When La₂Rh₃Ge in R3̄m is calculated with HSEsol, the lowest zone-centre optic mode frequency (negative when imaginary) is 83.33 1/cm.
We ran PBEsol+DMFT on MoPt₂ in Immm (-1.5% [100] uniaxial strain) and found that its maximum long-time d-shell magnetic moment in the paramagnetic phase is 0.112 Bohr magnetons, its largest instantaneous d-shell magnetic moment is 1.782 Bohr magnetons and its quasiparticle mass enhancement 1/Z is 1.079.